{"compound": "tetragonal Ir3Mo2Mg", "space_group": "P4/mmm", "method": "DFT (r2SCAN)", "remark": "metallic, and in good metals electrons carry most of the heat", "bulk over shear modulus": 1.73, "longitudinal sound speed [km/s]": 5.35, "transverse sound speed [km/s]": 3.06, "mean sound speed [km/s]": 3.40, "Debye temperature [K]": 411, "minimum lattice thermal conductivity [W/(m K)]": 1.1}
{"compound": "hexagonal Au2Pd3Ca", "space_group": "P6/mmm", "method": "DFT (r2SCAN)", "remark": "metallic, and in good metals electrons carry most of the heat", "bulk over shear modulus": 2.62, "longitudinal sound speed [km/s]": 4.07, "transverse sound speed [km/s]": 2.05, "mean sound speed [km/s]": 2.30, "Debye temperature [K]": 257, "minimum lattice thermal conductivity [W/(m K)]": 0.64}
{"compound": "tetragonal InZn4Ca5", "space_group": "P4/mmm", "method": "DFT (r2SCAN)", "remark": "metallic, and in good metals electrons carry most of the heat", "bulk over shear modulus": 1.49, "longitudinal sound speed [km/s]": 4.29, "transverse sound speed [km/s]": 2.55, "mean sound speed [km/s]": 2.83, "Debye temperature [K]": 287, "minimum lattice thermal conductivity [W/(m K)]": 0.61}
{"compound": "orthorhombic ReEr2C2", "space_group": "Pnma", "method": "DFT (r2SCAN)", "remark": "metallic, and in good metals electrons carry most of the heat", "bulk over shear modulus": 1.63, "longitudinal sound speed [km/s]": 4.70, "transverse sound speed [km/s]": 2.73, "mean sound speed [km/s]": 3.03, "Debye temperature [K]": 358, "minimum lattice thermal conductivity [W/(m K)]": 0.89}
{"compound": "monoclinic CuS3O9", "space_group": "Cc", "method": "DFT (r2SCAN)", "bulk over shear modulus": 2.98, "longitudinal sound speed [km/s]": 4.30, "transverse sound speed [km/s]": 2.07, "mean sound speed [km/s]": 2.33, "Debye temperature [K]": 290, "minimum lattice thermal conductivity [W/(m K)]": 0.82}
{"compound": "orthorhombic CrY2S4", "space_group": "Pca2_1", "method": "DFT (r2SCAN)", "bulk over shear modulus": 1.95, "longitudinal sound speed [km/s]": 5.65, "transverse sound speed [km/s]": 3.12, "mean sound speed [km/s]": 3.47, "Debye temperature [K]": 373, "minimum lattice thermal conductivity [W/(m K)]": 0.86}
{"compound": "tetragonal AlZnZrHf", "space_group": "I-4m2", "method": "DFT (r2SCAN)", "remark": "metallic, and in good metals electrons carry most of the heat", "bulk over shear modulus": 2.57, "longitudinal sound speed [km/s]": 4.56, "transverse sound speed [km/s]": 2.31, "mean sound speed [km/s]": 2.59, "Debye temperature [K]": 292, "minimum lattice thermal conductivity [W/(m K)]": 0.73}
{"compound": "triclinic WSrF6", "space_group": "P-1", "method": "r²SCAN+U", "bulk over shear modulus": 1.82, "longitudinal sound speed [km/s]": 3.22, "transverse sound speed [km/s]": 1.82, "mean sound speed [km/s]": 2.02, "Debye temperature [K]": 241, "minimum lattice thermal conductivity [W/(m K)]": 0.61}
{"compound": "monoclinic W2CaO6", "space_group": "C2/m", "method": "r²SCAN+U", "bulk over shear modulus": 2.25, "longitudinal sound speed [km/s]": 4.94, "transverse sound speed [km/s]": 2.61, "mean sound speed [km/s]": 2.92, "Debye temperature [K]": 367, "minimum lattice thermal conductivity [W/(m K)]": 1.0}
{"compound": "monoclinic AuYBaTe3", "space_group": "P2_1/m", "method": "r²SCAN+rVV10", "bulk over shear modulus": 2.16, "longitudinal sound speed [km/s]": 3.01, "transverse sound speed [km/s]": 1.61, "mean sound speed [km/s]": 1.80, "Debye temperature [K]": 167, "minimum lattice thermal conductivity [W/(m K)]": 0.34}
{"compound": "tetragonal RhHf2", "space_group": "I4/mmm", "method": "DFT (r2SCAN)", "remark": "metallic, and in good metals electrons carry most of the heat", "bulk over shear modulus": 2.52, "longitudinal sound speed [km/s]": 4.18, "transverse sound speed [km/s]": 2.13, "mean sound speed [km/s]": 2.39, "Debye temperature [K]": 268, "minimum lattice thermal conductivity [W/(m K)]": 0.67, "measured": "RhHf2 (Ti2Ni type, Fd-3m): Debye temperature = 176 K (calorimetric, as-cast, low-temperature specific heat)"}
{"compound": "tetragonal AlVTi2C", "space_group": "P4/mmm", "method": "DFT (r2SCAN)", "remark": "metallic, and in good metals electrons carry most of the heat", "bulk over shear modulus": 1.53, "longitudinal sound speed [km/s]": 8.36, "transverse sound speed [km/s]": 4.94, "mean sound speed [km/s]": 5.47, "Debye temperature [K]": 677, "minimum lattice thermal conductivity [W/(m K)]": 1.8}
{"compound": "monoclinic Y4N2Se2S", "space_group": "C2/m", "method": "DFT (r2SCAN)", "bulk over shear modulus": 1.77, "longitudinal sound speed [km/s]": 5.33, "transverse sound speed [km/s]": 3.02, "mean sound speed [km/s]": 3.36, "Debye temperature [K]": 356, "minimum lattice thermal conductivity [W/(m K)]": 0.80}
{"compound": "rhombohedral Sc8C3NS3", "space_group": "R-3m", "method": "DFT (r2SCAN)", "remark": "metallic, and in good metals electrons carry most of the heat", "bulk over shear modulus": 1.34, "longitudinal sound speed [km/s]": 8.38, "transverse sound speed [km/s]": 5.12, "mean sound speed [km/s]": 5.66, "Debye temperature [K]": 674, "minimum lattice thermal conductivity [W/(m K)]": 1.7}
{"compound": "orthorhombic Ir6MoTi5", "space_group": "Immm", "method": "DFT (r2SCAN)", "remark": "metallic, and in good metals electrons carry most of the heat", "bulk over shear modulus": 2.21, "longitudinal sound speed [km/s]": 5.45, "transverse sound speed [km/s]": 2.90, "mean sound speed [km/s]": 3.24, "Debye temperature [K]": 392, "minimum lattice thermal conductivity [W/(m K)]": 1.0}
{"compound": "monoclinic VTeSe4", "space_group": "C2/m", "method": "r²SCAN+rVV10", "remark": "metallic, and in good metals electrons carry most of the heat", "bulk over shear modulus": 1.77, "longitudinal sound speed [km/s]": 3.28, "transverse sound speed [km/s]": 1.86, "mean sound speed [km/s]": 2.07, "Debye temperature [K]": 212, "minimum lattice thermal conductivity [W/(m K)]": 0.46}